Calculated properties

Formula & System & Functional & Remark & Result \\
\hline
a-SiO$_2$ (4.1 OH/nm²) & C atom (in a molecule with no bond to the surface; bonded to 2 C and 2 Co) of intact adsorbed dicobalt hexacarbonyl tert-butylacetylene, areal coverage of 0.69 per square nanometer & HSE06 ΔSCF on r²SCAN+rVV10 geometries & its lab check passed, but had no case like this; one small patch, and a learned potential made the glass; the surface is metastable, as it has a lower form & carbon 1s ionisation energy referred to the adsorbate-free surface's vacuum level after calibration against a single measured line 289.68 eV \\
bare Ru(0001) surface & C atom (in C4H11OSi; bonded to 2 H, O and C) of reacted SiMe3(OEt) (split into C4H11OSi (on Ru) and CH3 (on Ru)), areal coverage of 0.99 per square nanometer & RPBE ΔSCF on r²SCAN+rVV10 geometries & its lab check passed, but had no case like this; other products may be lower & C 1s binding energy (referenced to the Fermi level, calibrated to one measured line) 285.65 eV \\